Calculated properties

C (space group Fd3̄m, no. 227), under uniaxial tension along [221], all other stress components relaxed by r²SCAN → lowest phonon frequency (over a small supercell's wavevectors without the translations, negative if imaginary, at 12.5% tensile strain) 14.18 THz